Calculated properties

[DFT (r2SCAN)] Sc2Pt2Ga (space group Immm): bulk elastic modulus = 141 GPa
[DFT (r2SCAN)] Zr6CN2 (space group P-31m, trigonal): mean Bader basin volume V_Bader of Zr = 18.4 Å3, mean Bader basin volume V_Bader of C = 14.6 Å3, mean Bader basin volume V_Bader of N = 12.6 Å3
[DFT (r2SCAN)] TaRuIrGa (space group I-4m2, tetragonal): Ta 5d PDOS per atom integrated over occupied states = 3.7, normalized first moment of the occupied Ta 5d projected density of states about EF = -3.75 eV, Ru 4d PDOS per atom integrated over occupied states = 7.4, normalized first moment of the occupied Ru 4d projected density of states about EF = -2.74 eV, Ir 5d PDOS per atom integrated over occupied states = 7.9, normalized first moment of the occupied Ir 5d projected density of states about EF = -3.69 eV
[DFT (r2SCAN)] Sr4Pt3Au (space group Pmm2, orthorhombic): heat of formation = -0.9 eV per atom
[r2SCAN+rVV10] Ba8AuSb5 (space group I-4, tetragonal): Bader partial charge averaged over Ba sites = 1.26 e, Bader partial charge averaged over Au sites = -0.98 e, Bader partial charge averaged over Sb sites = -1.83 e
[hybrid DFT (HSE06)] CaMn2SbO4 (space group C2/c, monoclinic): maximum absolute site-projected moment within Mn spheres = 4.14 μ_B
[r2SCAN+rVV10] BaLaAs2S6 (space group P21/c, monoclinic): bulk/shear modulus ratio = 1.80, longitudinal wave velocity = 3.81 km/s, shear-wave speed cs = 2.15 km/s, mean acoustic wave velocity = 2.39 km/s, TD = 245 K, κ_min = 0.53 W/(m·K)
[r2SCAN+rVV10] C22H32N4O4 (space group P-1, triclinic): conduction-band effective mass = 2.70 mₑ